Calculated properties

clean InAs(110), reaction Al (adatom) + In (top layer) → Al (top layer) + In (adatom) (an adatom's exchange into the top layer), 1.57 nm² cell / RPBE//r2SCAN+rVV10 (remark: not checked against measurements; its electronic state is in doubt) / reaction energy: -0.91 eV
HfZrO4 (space group Pc), Fe on Hf's site, polar orthorhombic phase, Hf and Zr in alternate (001) planes, charge -1, spin 5/2, about C1 symmetry, nucleus: O with 1 Hf at 2.02 Å, 1 Fe at 2.07 Å and 1 Zr at 2.12 Å, 2.07 Å from the atom with the most spin / r2SCAN on HSE06 geometries / ¹⁷O quadrupolar coupling constant CQ: 1.82 MHz / Voronoi atomic spin population ρ: 0.112 electrons
IrClF5···SiCl3F product complex formed by gas-phase ligand exchange between IrF6 and SiCl4, S = 3/2 / r2SCAN-D4//ωB97X-D3(BJ) (remark: not checked against measurements; strong spin-orbit coupling is left out) / 298 K enthalpy referenced to the isolated reactants: -95.9 kJ/mol
zinc-blende indium monophosphide (space group No. 216), I-on-P substitution / r2SCAN+rVV10 with HSE06 band edges + a hydrogenic model with r2SCAN's band mass / (2+/1+) thermodynamic transition level above the valence band edge: 1.38 eV / (2+/1+) thermodynamic transition level below the conduction band edge: 0.03 eV / (1+/0) thermodynamic transition level above the valence band edge: 1.41 eV / donor ionization energy (1+/0): 0.01 eV
gas-phase dissociative ionization e⁻ + SeMe(CF3) → SeMe⁺ + CF3 + 2 e⁻ / PBE0-D3(BJ)//ωB97X-D3(BJ) (remark: not checked against measurements) / thermodynamic threshold (T = 0 K): 11.46 eV
a-Al2O3/a-InGa3Zn2O8 stack, In atom (bonded to 5 O at 2.04 to 2.30 Å; 2.8 Å from the defect's centre; 2.4 Å into the amorphous InGa3Zn2O8 from the interface) at an O vacancy with added 2 H (charge +2; 0.9 Å into the amorphous InGa3Zn2O8 from the interface) in a stack / r2SCAN ΔSCF on HSE06 geometries (remark: atoms' shifts narrowly missed their lab check; one small model of the interface; includes a wider rearrangement of the stack) / In 3d chemical shift from the average binding energy in the bulk-like region of the amorphous InGa3Zn2O8 in the absence of the defect: 0.36 eV
an isolated pair of neutral I and Os atoms, lowest electronic state found, spin-unrestricted / scalar-relativistic r2SCAN / ⟨S²⟩ at 0.4 Å: 0.76 / ⟨S²⟩ at 0.45 Å: 0.75 / ⟨S²⟩ at 0.5 Å: 0.75 / ⟨S²⟩ at 0.6 Å: 1.15 / ⟨S²⟩ at 0.7 Å: 0.78 / ⟨S²⟩ at 0.8 Å: 0.76
CH3C(CH)OH adsorbed on the (111) facet of NiSi2 with Si as the terminating layer / rev-vdW-DF2 (remark: this method missed its lab check) / formation energy referenced to gas-phase CH4, H2O and H2: 2.71 eV
amorphous gallium-zinc oxide (2:1 Ga:Zn), Zn atom (bonded to 4 O; 2.50 Å from the defect) at an O vacancy holding two H (charge +2; as one H on metal and a hydroxyl; the missing O was bonded to 3 Ga; nearest metals Ga at 1.6 Å, Ga at 2.0 Å, Ga at 2.3 Å, Zn at 3.1 Å and Ga at 3.2 Å) / LAK on r2SCAN geometries (remark: such values missed their lab check; a learned potential made the glass) / C_Q(⁶⁷Zn): 33.1 MHz
bare Mo(110) versus 4H-SiC(0001), with one OH on each top Si atom, initial uptake of MoCl5 after the inhibitor aniline (100 Pa; a layer with a one-molecule gap in each cell wherever it stays), precursor at 10 Pa / transition-state theory on optB88-vdW//r2SCAN+rVV10 (no better than guessing on published processes) (remark: r2SCAN+rVV10 missed its lab check on sticking probabilities; first steps on ideal surfaces, not a film's selectivity; this approach missed its lab check on selectivity; uptake on Mo(110) may be too high; uptake on hydroxylated SiC may be too high) / log10 of the uptake rate on Mo(110) over that on hydroxylated SiC at 250 °C: 7.3 / log10 of the uptake rate on Mo(110) over that on hydroxylated SiC at 400 °C: 7.1 / log10 of the uptake rate on Mo(110) over that on hydroxylated SiC at 550 °C: 6.9
gaseous AgCp⁻, doublet, anion of: (cyclopentadienyl)silver / ωB97X-D3(BJ) / shortest distance from the central silver atom to a ligand carbon atom: 2.437 Å / longest centre–ligand distance r_max(Ag–C): 3.186 Å
Ir(111) with a single adatom, reaction IrCl2(CO)2* + CO(g) → IrCl2(CO)3* at the added Ir atom (originally bonded to 3 Ir), 1.59 nm² supercell / rev-vdW-DF2//r2SCAN+rVV10 (remark: not checked against measurements; a state may be metastable) / reaction energy of the ligand's uptake: -1.21 eV
amorphous gallium-zinc oxide (5:1 Ga:Zn), nearest metal to an H on metal at an O vacancy holding one H (charge +1) / HSE06 on r2SCAN geometries (remark: such values missed their lab check; a learned potential made the glass; some sites include a lasting rearrangement of the glass) / average absolute value of e²qQ/h (C_Q) for ⁷¹Ga at 6 such sites occupied by gallium: 21.2 MHz / lower end of the range of unsigned ⁷¹Ga quadrupole couplings C_Q at 6 such gallium sites: 12.9 MHz / magnitude of the strongest ⁷¹Ga NMR quadrupolar coupling C_Q among 6 such Ga sites: 28.1 MHz / ⁷¹Ga NMR C_Q magnitude spread (1σ, 6 sites where that atom is Ga): 6.0 MHz
antipolar orthorhombic HfO2 (space group Pbca) with substitutional silicon at 3.12% of cation sites and charge-uncompensated vacancies at 3.12% of O sites, stress-free, Hf31SiO62 SQS supercell, one configuration / LDA (remark: not checked against measurements) / E − E_Pca2_1: -24.0 meV per formula unit
cyclo[C(CHCH)CHCHCHCHCH](ads) + O(ads) → cyclo[C(CHC)CHCHCHCHCH](ads) + OH(ads) on Ru(10-15) / RPBE//rev-vdW-DF2 (remark: not checked against measurements) / reaction energy with each species adsorbed separately: -0.04 eV
beta-trisilicon tetranitride, pair made of a vacant N site and a P-on-Si substitution, charge -1, spin 1/2, on the N site with 3 Si at a mean 1.74 Å, about C1 symmetry, nucleus: Si with 4 N at 1.72 to 1.74 Å, 5.4 Å from the atom with the most spin / HSE06 (remark: this charge is never the stable one; the isotropic part lacks core polarization) / ²⁹Si HFC Axx (principal value of smallest magnitude): -28.8 MHz / intermediate-magnitude principal value of the ²⁹Si hyperfine tensor: -28.9 MHz / largest-magnitude principal component of A(²⁹Si): -33.7 MHz
gas-phase reaction CuCl + CH3 → Cu + CH3Cl / PBE0-D3(BJ)//ωB97X-D3(BJ) (remark: the same calculation in ωB97M-V missed its lab check on transition metals' reaction enthalpies) / reaction enthalpy ΔHr (298 K): 1.9 kJ/mol
rutile titanium(IV) oxide (space group No. 136), N-on-O substitution / DD-RSH-CAM (remark: this charge state isn't settled) / dNN(N–O) at q = +5: 1.37 Å / magnitude of the N displacement from its lattice site for defect charge +5: 1.76 Å / dNN(N–O) at q = +4: 1.32 Å / magnitude of the N displacement from its lattice site for defect charge +4: 1.35 Å / dNN(N–Ti) at q = -1: 1.87 Å / magnitude of the N displacement from its lattice site for defect charge -1: 0.00 Å
a-In–Ga–Zn–O with cation ratio In:Ga:Zn = 4:2:3, O atom (bonded to 1 Ga and 3 Zn at 1.96 to 2.10 Å), defect-free, melt-quenched sample 5 / r²SCAN (remark: such values missed their lab check; a learned potential made the glass) / C_Q(¹⁷O): 2.96 MHz / electric-field-gradient (EFG) asymmetry η: 0.17
OH⁻-induced Si–C bond scission in Si(OSiH3)3–CH3 (low-k OSG cluster model) in aqueous solution, 3 extra explicit H2O, [etchant] = 1 M, associative pathway / r2SCAN-D4/SMD//B3LYP-D4 (remark: this method missed its lab check; the change with temperature is unreliable; B3LYP-D4 and ωB97M-V disagree, so the saddle may be misplaced) / log10 of the per-bond transition state theory rate in s⁻¹ at 80 °C in 1 M etchant: -8.1
reaction CN* → C* + N* on Si-terminated tetragonal WSi2(112) / harmonic transition-state theory on RPBE//rev-vdW-DF2 (remark: the surface itself rearranges; a much lower path may exist) / log10 of the reverse rate constant in s⁻¹ at 300 °C, per site at unit coverages: -7.6
SiClF on Co/Si-terminated CoSi(100) / rev-vdW-DF2 (remark: this method missed its lab check) / E_form using HF, SiH4, HCl and H2 gases as references: -2.88 eV
Gd-substituted polar orthorhombic Hf0.5Zr0.5O2 with Gd on 12.5% of cation sites and 3.12% of the O sites vacant to compensate it, (111) film, -2% biaxial strain, Hf14Zr14Gd4O62 SQS cell, single domain, axis 1 = long axis, axis 3 ∥ P (fluorite reference) / PBEsol (remark: not checked against measurements) / second-order elastic constant C11: 361 GPa / second-order elastic constant C22: 378 GPa / second-order elastic constant C33: 379 GPa / second-order elastic constant C23: 141 GPa / second-order elastic constant C13: 136 GPa / second-order elastic constant C12: 158 GPa
rutile TiO2 with 1 Al for Ti and 1 interstitial Li in 8 formula units, lowest arrangement found, stress-free, space group P1, the ideal rutile cell's axes a ≤ b, single domain at 0 K and fixed strain / PBEsol (remark: the same calculation in r2SCAN+rVV10 missed its lab check; the cell is polar, so this may be a frozen ferroelectric's response; undoped rutile TiO2 comes out much too soft) / large-signal permittivity along c over ±1 MV/cm: 116 / polarization change ΔP from 0 to 1 MV/cm along the stiffer of the ±c directions: 9.71 μC cm⁻² / stored energy density at 1 MV/cm along c (stiffer field polarity): 4.73 J/cm³ / ΔPc at 1 MV/cm (E ∥ c, softer sense): 10.66 μC cm⁻² / stored energy density W at E = 1 MV/cm (E ∥ c, softer sense): 5.36 J/cm³